## BaCoF4 [Cmc21]
r²SCAN results
magnetic moment: 0.50 μB per atom

## alpha-MnTe [P63/mmc], on the lattice of CrTe
GGA-PBE results
average nearest-neighbor distance ⟨dNN⟩: 2.854 Å
⟨d⟩ from the Mn site to its 8 NNs: 2.925 Å

## Ni2PdPt [Pmmm, orthorhombic]
SevenNet-0 (machine-learned potential) results
bulk modulus K: 217 GPa

## HfO8Ti3 [C2/m, monoclinic], +4.5% (100) biaxial strain
GGA-PBEsol results
average volume per atom: 11.2 Å³/atom

## InNaS2 [I-42d, tetragonal]
PET-MAD-S 1.6 (machine-learned potential) results
lowest optical phonon frequency at Γ (imaginary shown as negative): 84.82 1/cm

## C8GeSi7 [P3m1, trigonal], uniaxial [0001] strain of -1%
GGA-PBEsol results
directionally averaged hole effective mass (harmonic mean): 0.662 m0
strain energy Es: 1.770 meV per atom
uniaxial stress (tension positive): -5.300 GPa

## Ge2N2O [Cmc21]
HSE06 results
calculated Eg^dir: 4.223 eV

## Zr3Ge3N8 [R3]
HSE06@PBE results
calculated band gap: 3.15 eV